{"formula": "MnZnGe", "sg": "P4/nmm", "xc": "HSE06 hybrid DFT", "remark": "not the ground state", "computed E_gap [eV]": 0.00}
{"formula": "RbYS2", "sg": "P63/mmc", "case": "+2.25% biaxial strain in the (10-10) plane", "xc": "r2SCAN meta-GGA", "energy difference ΔE with respect to the unstrained lattice [meV atom⁻¹]": 7.789, "mean in-plane normal stress in the tension-positive convention [GPa]": 1.961}
{"formula": "Hf2VCN2", "sg": "Imm2", "case": "on the lattice of Hf2TiCN2", "xc": "DFT (PBEsol)", "DOS within ~0.2 eV of E_F [states/eV per atom]": 0.489, "intraband plasma frequency ω_p (isotropic average) [eV]": 4.615, "mean ρ_0 × λ over crystal directions [10⁻¹⁶ Ω m²]": 10.46}
{"formula": "Au5Ag", "sg": "P-62m", "case": "+0.75% shear strain between [0001] and [11-20]", "xc": "PET-OMAD-S (machine-learned potential)", "energy difference ΔE with respect to the unstrained lattice [meV atom⁻¹]": 0.092, "shear stress component [GPa]": 0.221}
{"formula": "cubic MnZrF6", "sg": "Fm-3m", "case": "+1% biaxial strain in the (001) plane, other dimensions held", "xc": "PBE0", "remark": "without LO-TO splitting", "maximum zone-center phonon frequency (no LO-TO splitting) [cm^-1]": 629}
{"formula": "HfMoCN", "sg": "Pmn21", "xc": "PBEsol+DMFT", "computed E_gap [eV]": 0.00}
{"formula": "NaAgS", "sg": "F-43m", "xc": "DFT (PBEsol)", "isotropic shear modulus μ (Hill approximation) [GPa]": 20.47, "aggregate Young's modulus Y (VRH) [GPa]": 54.09, "stiffness matrix element C11 [GPa]": 80.83, "stiffness matrix element C12 [GPa]": 35.18, "stiffness matrix element C44 [GPa]": 19.04}
{"formula": "TaRhCoZn", "sg": "I-4m2", "xc": "r²SCAN-L", "heat of formation [eV per atom]": -0.36}
{"formula": "Nb4Cr", "sg": "R-3m", "xc": "r2SCAN meta-GGA", "minimum optical phonon frequency ω_min at the Γ point (imaginary modes negative) [cm^-1]": 164.0}
{"formula": "Ta2NbRu", "sg": "P4/mmm", "case": "-2.25% biaxial strain in the (100) plane", "xc": "rev-vdW-DF2", "DOS within ~0.2 eV of E_F [states/eV per atom]": 0.523, "avg. Fermi velocity v_F [10⁵ m/s]": 5.471, "energy difference ΔE with respect to the unstrained lattice [meV atom⁻¹]": 18.86, "mean in-plane normal stress in the tension-positive convention [GPa]": -8.442}
{"formula": "Sr2ZnPbTe4", "sg": "P2/m", "xc": "DFT (PBEsol)", "direction-averaged hole mass m_h (harmonic mean) [m₀]": 0.634, "isotropic shear modulus μ (Hill approximation) [GPa]": 14.05, "aggregate Young's modulus Y (VRH) [GPa]": 37.87, "Voigt-Reuss-Hill Poisson ratio ν_VRH": 0.348, "polycrystalline longitudinal sound velocity [km s⁻¹]": 3.128}
{"formula": "Zr2TiAu", "sg": "P4/mmm", "case": "-0.8% biaxial strain in the (100) plane", "xc": "EAM (force field)", "remark": "without LO-TO splitting", "maximum zone-center phonon frequency (no LO-TO splitting) [cm^-1]": 234}